Within DFT-PBE, Cu2ScY in Fm-3m (remark: doubtful: it includes the strain energy of another functional's geometry) is found to have an energy of mixing from YCu and ScCu in the Pm-3m structure of 21.87 meV/atom.